First-principles data

Within DFT-r2SCAN, B trapped at a vacancy of Mo in Mo3Al (Pm-3n) (remark: not checked against measurements) is found to have a log10 of the vacancy concentration per host atom required to trap 50% of the B at 100 °C of -45.5, a log10 of the vacancy concentration per host atom required to trap 50% of the B at 400 °C of -25.7 and a log10 of the vacancy concentration per host atom required to trap 50% of the B at 800 °C of -16.6.